{"compound": "monoclinic hafnium(IV) oxide", "system": "Mg_Hf-Y_Hf complex, charge 0, spin 1/2, about C1 symmetry, nucleus: O with 1 O at 1.32 Å, 1 Hf at 2.29 Å and 1 Mg at 2.30 Å, with the most spin", "method": "DD-PBE0 on HSE06 geometries", "remark": "the sign means little, as η is near 1", "¹⁷O CQ [MHz]": 15.0}
{"compound": "SnO₂ with an amorphous structure", "system": "reaction Sn-O + H2 → Sn-H + H-O of one molecule with one Sn-O bond, local geometry of one bond selected for a low transition state: length 2.05 Å, Sn–O–Sn angles involving it 102° and 131°, 5 O nearest neighbours at the attacked Sn, 3 Sn at the leaving O", "method": "r2SCAN+rVV10", "remark": "this method missed its lab check on reaction energies; a learned potential made the glass; other bonds change too; the search is unsure in glasses with a metal; reducing the cations instead may be far more favourable; the attacked bond doesn't fully break", "ΔEr with respect to the isolated gas molecule and the empty glass host (exothermic if < 0) [eV]": -0.57}